Simulation summary

crystal, symmetry, system, theory, remark, result
alpha-quartz SiO2, P3221, "complex formed by a vacancy on the oxygen sublattice and a vacancy on the oxygen sublattice, net spin 0 μB at charge +2 and 1 μB at charge +1", HSE06, one charge is never the lowest (negative U); an unsure charge correction; such values missed their lab check, "relaxation energy (charge +2, from the geometry of charge +1) 1.65 eV; Huang Rhys factor (charge +2, from the geometry of charge +1) 44; effective phonon energy (charge +2, along the +2/+1 configuration coordinate) 32 meV; relaxation energy (charge +1, from the geometry of charge +2) 1.78 eV; Huang Rhys factor (charge +1, from the geometry of charge +2) 37; effective phonon energy (charge +1, along the +2/+1 configuration coordinate) 42 meV"
monoclinic HfO2, -, "complex formed by a vacancy on the oxygen sublattice and sulfur on the oxygen site, on the O site with 3 Hf neighbours at a mean 2.08 Å and the O site with 3 Hf neighbours at a mean 2.08 Å, net spin 1 μB at charge +1 and 0 μB at charge 0, in a metastable form at charge 0", r2SCAN, such values missed their lab check, "relaxation energy (charge +1, from the geometry of charge 0) 0.86 eV; Huang Rhys factor (charge +1, from the geometry of charge 0) 30; effective phonon energy (charge +1, along the +1/0 configuration coordinate) 22 meV; relaxation energy (charge 0, from the geometry of charge +1) 0.77 eV; Huang Rhys factor (charge 0, from the geometry of charge +1) 27; effective phonon energy (charge 0, along the +1/0 configuration coordinate) 21 meV"
β-Si3N4, -, "complex formed by carbon on the silicon site and carbon on the silicon site, net spin 0 μB at charge 0 and 1 μB at charge -1, in a metastable form at charge 0", HISS, one charge is never the lowest (negative U); the pair isn't bound at some charges; such values missed their lab check, "relaxation energy (charge 0, from the geometry of charge -1) 1.06 eV; Huang Rhys factor (charge 0, from the geometry of charge -1) 11; effective phonon energy (charge 0, along the 0/-1 configuration coordinate) 92 meV; relaxation energy (charge -1, from the geometry of charge 0) 0.95 eV; Huang Rhys factor (charge -1, from the geometry of charge 0) 10; effective phonon energy (charge -1, along the 0/-1 configuration coordinate) 86 meV"
wurtzite ZnO, -, "phosphorus on the oxygen site, net spin 0 μB at charge +1 and 1 μB at charge 0", r2SCAN, one charge is never the lowest (negative U); the spin is unsure; a lower electronic state was found; such values missed their lab check, "relaxation energy (charge +1, from the geometry of charge 0) 0.47 eV"
InGaZnO4, P2/m, "Hf on In's site next to interstitial O, with its cations ordered, on the In site with 6 O neighbours at a mean 2.19 Å, net spin 1 μB at charge +2 and 0 μB at charge +1", HSE06, from an extrapolated curve; such values missed their lab check, "relaxation energy (charge +2, from the geometry of charge +1) 1.24 eV; Huang Rhys factor (charge +2, from the geometry of charge +1) 40"
diamond-cubic Ge, Fd-3m, "complex formed by phosphorus at a substitutional site and phosphorus at a substitutional site, net spin 0 μB at charge +2 and 1 μB at charge +1", HSE06, the pair isn't bound at some charges; such values missed their lab check, "relaxation energy (charge +2, from the geometry of charge +1) 0.43 eV; Huang Rhys factor (charge +2, from the geometry of charge +1) 20; effective phonon energy (charge +2, along the +2/+1 configuration coordinate) 21 meV; effective phonon energy (charge +1, along the +2/+1 configuration coordinate) 15 meV"
zincblende InP, -, "copper on the indium site, net spin 1 μB at charge -1 and 0 μB at charge -2", DD-r2SCAN, such values missed their lab check, "relaxation energy (charge -1, from the geometry of charge -2) 0.11 eV; Huang Rhys factor (charge -1, from the geometry of charge -2) 7.4; effective phonon energy (charge -1, along the -1/-2 configuration coordinate) 13 meV; relaxation energy (charge -2, from the geometry of charge -1) 0.12 eV; Huang Rhys factor (charge -2, from the geometry of charge -1) 7.7; effective phonon energy (charge -2, along the -1/-2 configuration coordinate) 13 meV"
quartz-type GeO2, -, "sulfur on the oxygen site, net spin 0 μB at charge +2 and 1 μB at charge +1, in a metastable form at charge +2", DD-r2SCAN, the same atoms are lower as another defect; a lower electronic state was found; such values missed their lab check, "relaxation energy (charge +2, from the geometry of charge +1) 2.90 eV; relaxation energy (charge +1, from the geometry of charge +2) 3.51 eV"